DFT results

amorphous InGaZnO4 of low density (4.75 g/cm³), Zn atom (bonded to 4 O at 1.90 to 2.16 Å) (the lower in coupling of 2 such), defect-free, quenched sample 1 by r2SCAN meta-GGA (remark: such values missed their lab check; a learned potential made the glass) -> electric quadrupole interaction constant C_Q(⁶⁷Zn) 26.5 MHz, quadrupolar asymmetry 0.62